{"formula": "TiV3", "sg": "No. 225", "xc": "DFT-r2SCAN", "Weiss temperature [K]": -730}
{"formula": "Au3Ga6Sr2", "sg": "No. 189", "xc": "DFT-r2SCAN", "abs(C_Q) for Au [MHz]": 144, "frequency of the uppermost Au NQR line [MHz]": 75.2}
{"formula": "FH3KO4P", "sg": "No. 14", "case": "holes", "xc": "r2SCAN + spin-orbit coupling", "remark": "The holes are so heavy that they may hop rather than move in bands, which the calculation assumes", "peak relaxation-time-normalized power factor at 300 K [×10¹⁰ W/(m K² s)]": 7.3, "peak relaxation-time-normalized power factor at 600 K [×10¹⁰ W/(m K² s)]": 7.4}
{"formula": "Ba4CuRh", "sg": "No. 10", "xc": "r2SCAN+rVV10", "(ρλ)_max (worst transport axis) [×10⁻¹⁶ Ω m²]": 58.9}
{"formula": "chalcopyrite zinc germanium arsenide", "case": "As_Ge", "xc": "DFT-HSE06", "donor level (0/+) above E_v [eV]": 0.91, "donor level (0/+) below E_c [eV]": 0.12}
{"formula": "Lu(10-11) deposited on Y3Al5O12(110)", "xc": "r2SCAN+rVV10", "interface dipole barrier [eV]": 1.60}
{"formula": "Sr4Fe3IrO12", "sg": "P4/m", "xc": "r2SCAN+U", "principal component of the electric field gradient at the iridium site [×10²¹ V/m²]": -3.08, "EFG asymmetry parameter η at the Ir site": 0.00}
{"formula": "wolframite-type gallium tantalate", "case": "W_Ta, in the growth limit that most favours this defect", "xc": "r2SCAN with HSE06 band edges", "defect formation energy at mid-gap [eV]": -0.67}
{"formula": "CuIrScSi2", "sg": "No. 119", "xc": "DFT-r2SCAN", "abs(C_Q) for Ir [MHz]": 206, "frequency of the uppermost Ir NQR line [MHz]": 103}
{"formula": "IrNaO6Pr2", "sg": "No. 14", "xc": "DFT-r2SCAN", "u_rms(Ir) along a at 298 K [Å]": 0.060, "RMS atomic displacement (Ir, b axis, 298 K) [Å]": 0.058, "√⟨u_c²⟩ of Ir at 298 K [Å]": 0.060, "u_rms(O) along a at 298 K [Å]": 0.089, "RMS atomic displacement (O, b axis, 298 K) [Å]": 0.083, "√⟨u_c²⟩ of O at 298 K [Å]": 0.090}
{"formula": "Au4IrZn5", "sg": "No. 123", "case": "193Ir Mössbauer spectrum", "xc": "DFT-r2SCAN", "iridium quadrupole splitting Δ [mm/s]": 1.69, "principal component of the electric field gradient at the iridium site [×10²¹ V/m²]": 10.9, "EFG asymmetry parameter η at the Ir site": 0.00}
{"formula": "Y3Ir2Ga2", "sg": "Pbcm", "xc": "DFT-r2SCAN", "principal component of the electric field gradient at the iridium site [×10²¹ V/m²]": 35.1, "EFG asymmetry parameter η at the Ir site": 0.34, "abs(C_Q) for Ir [MHz]": 692, "frequency of the uppermost Ir NQR line [MHz]": 353}